Simulation summary

Calculations on the (11-20) surface of Fr2HCl in R-3m (14.2 Å film) with r2SCAN meta-GGA yield an electron affinity of 0.6 eV. Calculations on a (100)-oriented surface of CdHg₂S₃ in Cmc2₁, no. 36 (t_film = 18.6 Å) with rSCAN yield an electron affinity of 4.4 eV. Calculations on a freestanding sheet of VOCl (vanadium oxymonochloride) in Pmmn, no. 59 (1 ML) with r2SCAN+D3(BJ) yield an electron affinity of 5.5 eV. Calculations on the (110) surface of BaAgAsTe3 in P21/m (3.9 Å film) with rev-vdW-DF2 yield an electron affinity of 3.7 eV. With HSE06 hybrid DFT, we obtain for the (110) surface of KAuC2 in P4/mmm (14.9 Å film) an electron affinity of 2.7 eV. Calculations on a neutral Se-on-In antisite (site 7 of 8) in a sheet of In8Te2Se3S3 (32-atom cell) with vdW-DF2 (remark: doubtful: the cell, or its vacuum, may be too small for this result) yield an electron affinity of 4.8 eV. Calculations on a freestanding sheet of CdI₂ (cadmium diiodide) in P3̄m1, no. 164 (1 ML) with HISS+SOC yield an electron affinity of 3.5 eV. With mBEEF, we obtain for a (101̄0)-oriented slab of AlSiO₃ (around 8 Å in thickness, indices relative to the ordered structure's axes, outermost O exchanged for S) an electron affinity of 2.6 eV. Calculations on a neutral S monovacancy (3-fold site) in a sheet of Sb₂STe₂ (supercell size: 40 atoms) with r2SCAN meta-GGA (remark: doubtful: the cells may differ in a second way, such as a distortion that only some of them made, so their differences needn't come from the stated change) yield an electron affinity of 4.3 eV. With HISS, we obtain for a (110)-oriented surface of ordered Rb₀.₈K₀.₂F in I4/m, no. 87 (t_film = 12.4 Å) an electron affinity of 0.5 eV. With DFT (PBEsol), we obtain for a (110)-oriented surface of KIn₂ClBr₂ in I4/mmm, no. 139 (t_film = 12.9 Å) an electron affinity of 2.6 eV. Calculations on a (112̄0)-oriented surface of ordered Al₀.₅Ga₀.₅N in P3m1, no. 156 (t_film = 4.7 Å) with r2SCAN meta-GGA yield an electron affinity of 3.6 eV. With r2SCAN meta-GGA, we obtain for a (100)-oriented surface of CsK₂AsO₄ in I4̄2m, no. 121 (t_film = 6.4 Å) an electron affinity of 0.6 eV. Calculations on a (010)-oriented surface of MgSiPAs in Cc, no. 9 (t_film = 16.5 Å) with DFT-LDA yield an electron affinity of 4.5 eV. Calculations on a (112̄0)-oriented surface of MgCd₂STe₂ in P3m1, no. 156 (t_film = 11.0 Å) with DFT (PBEsol) yield an electron affinity of 4.1 eV. Calculations on a (001)-oriented surface of wolframite indium orthoniobate (t_film = 5.1 Å) with r2SCAN meta-GGA yield an electron affinity of 4.1 eV. Calculations on a (100)-oriented surface of BeZnSn₂As₄ in I4̄, no. 82 (t_film = 14.3 Å) with r2SCAN meta-GGA yield an electron affinity of 3.9 eV. Calculations on a (110)-oriented surface of rutile magnesium difluoride (t_film = 13.1 Å) with DFT-LDA yield an electron affinity of 3.1 eV. With r2SCAN meta-GGA, we obtain for a (010)-oriented surface of InGaB₂As₄ in P1, no. 1 (t_film = 5.5 Å) an electron affinity of 5.1 eV. With r2SCAN meta-GGA, we obtain for a (100)-oriented surface of famatinite-type In₀.₂₅Ga₀.₇₅N (t_film = 4.6 Å) an electron affinity of 4.1 eV. With HISS, we obtain for a freestanding sheet of ordered PtS₀.₇₅Se₁.₂₅ in Cm, no. 8 (1 ML) (remark: doubtful) an electron affinity of 3.9 eV. Calculations on a neutral S vacancy (site 9 of 9) in a sheet of HfSn4S9Se (30-atom cell) with N12-SX (remark: doubtful) yield an electron affinity of 4.9 eV. Calculations on a (110)-oriented surface of VN (vanadium(III) nitride) in I4₁md, no. 109 (t_film = 5.6 Å) with r2SCAN+rVV10 yield an electron affinity of 3.1 eV. Calculations on a (112̄0)-oriented surface of Cd₂SnS₂Se in P3m1, no. 156 (t_film = 7.9 Å) with r2SCAN meta-GGA yield an electron affinity of 3.8 eV. With mBEEF, we obtain for a (010)-oriented surface of ordered In₀.₂₅Al₀.₇₅P in Cm, no. 8 (t_film = 7.9 Å) an electron affinity of 3.7 eV. With HSE06 hybrid DFT, we obtain for a (100)-oriented surface of K₂Sn₃Te₅ in C2/m, no. 12 (t_film = 20.4 Å) an electron affinity of 3.6 eV. With r2SCAN meta-GGA, we obtain for a (010)-oriented surface of CoPTe in Pca2₁, no. 29 (t_film = 5.8 Å) an electron affinity of 4.4 eV. With SG4, we obtain for a (110)-oriented surface of Ag₂PbBr₄ in C2/m, no. 12 (t_film = 12.7 Å) an electron affinity of 3.5 eV. Calculations on a freestanding sheet of BiRhBr₆ in C2, no. 5 (3 layers thick) with r2SCAN+D3(BJ) yield an electron affinity of 5.0 eV. With r2SCAN meta-GGA, we obtain for a (010)-oriented surface of TmSeO₃Cl in Pnma, no. 62 (t_film = 6.9 Å) an electron affinity of 6.2 eV. With PBEsol+D3(BJ), we obtain for a (110)-oriented surface of wurtzite-derived Mg₂SbN₃ (t_film = 10.2 Å) an electron affinity of 4.0 eV. Calculations on a (110)-oriented surface of Zn₂OS in I4̄2d, no. 122 (t_film = 3.5 Å) with r2SCAN+rVV10 yield an electron affinity of 3.4 eV.